Computed values

r2SCAN meta-GGA gives Nb3Cu (Pm-3m, cubic) (same cell size and shape as Zr3Cu) an electronic density of states near the Fermi level (within about 0.2 eV) of 1.539 states/eV per atom and an average vF of 3.028 10⁵ m/s.